We ran r2SCAN on a (100) slab of AlLa3MgO8Sr [Amm2, No. 38] (top layer a half layer of O, then SrLaAlO2, from the bulk band edges) and found that its electron affinity is 2.59 eV.
We ran r2SCAN on the praseodymium nickel phosphide PrNi2P2 [I4/mmm, No. 139] and found that its volume is 15.0 Å³ per atom.
When a (0001) slab of indium gallium vanadium fluoride InGaVF6 [P312, No. 149] (top layer a half layer of In, then 3 F, from the bulk band edges) is calculated with r2SCAN+U, the ionization energy is 4.34 eV.
We ran HSE06 on Ga on Si's site next to a vacancy of Si in 4H-SiC [P63mc] (remark: Ga_Si–v_Si(-4) may not be converged; Ga_Si–v_Si can rearrange into a lower defect) and found that its transition level above valence band (-3/-4) is 3.03 eV and its transition level below conduction band (-3/-4) is 0.11 eV.